Calculated properties

Calculations on the (101̄0) facet of rhombohedral HfZr [R3̄m, no. 166] (6.4 Å slab) with vdW-DF-cx (remark: doubtful: it includes the strain energy of another functional's geometry) yield a surface energy of 1.91 J/m2. Calculations on the (100) facet of monoclinic MnFe₆ [C2/m, no. 12] (10.1 Å slab) with MEAM (force field) yield a surface energy of 2.32 J/m2. Calculations on the (112̄0) facet of rhombohedral CoAl₃ [R3̄m, no. 166] (5.6 Å slab) with DFT-PBEsol yield a surface energy of 1.57 J/m2. Calculations on the (100) facet of orthorhombic Zn₂SeS [Pmn2₁, no. 31] (5.8 Å slab) with PBE+U (remark: doubtful: it includes the strain energy of another functional's geometry) yield a surface energy of 0.35 J/m2.